With DFT (PBEsol), we obtain for ScCuSb [F-43m] (compare: mixture) a volume in PBEsol of 19.30 Å³ per atom and a formation energy in PBEsol of -0.538 eV per atom.

Calculations on NiPd$_3$Be$_4$ [P4/mmm] (compare: mixture) with DFT (PBEsol) yield a volume in PBEsol of 10.38 Å³ per atom and a formation energy in PBEsol of -0.580 eV per atom.

With DFT (PBEsol), we obtain for Ca$_6$PtGa$_2$ [P-62m] (compare: mixture) a volume in PBEsol of 27.69 Å³ per atom, a formation energy in PBEsol of -0.448 eV per atom and a largest moment on an atom in PBEsol of 0.00 μB.

With DFT (PBEsol), we obtain for Co$_2$GeSi [P2$_1$] (compare: mixture) a volume in PBEsol of 11.22 Å³ per atom and a formation energy in PBEsol of -0.489 eV per atom.